Computed values

an N vacancy near the interface of SiO2 on GaN(1-100), 6.2 Å into the GaN from interface 1, at a site bonded to 4 Ga
functional: TASK
remark: one site in one model; a metastable level in HSE06; the same calculation in HSE06 missed its lab check
(+3/+2) charge transition level above the VBM of GaN: 0.06 eV

an Al vacancy near the interface of pseudomorphic Al0.25Ga0.75N on GaN(0001), 1.0 Å into the Al0.25Ga0.75N from interface 2, the N face, (000-1), of GaN against Al0.25Ga0.75N, at a site bonded to 4 N
functional: HISS
remark: one site in one model; a metastable level in HSE06; the defect moves or rebonds away from this site; a broken-symmetry spin state; the same calculation in HSE06 missed its lab check
(+2/+1) charge transition level above the VBM of GaN: 0.29 eV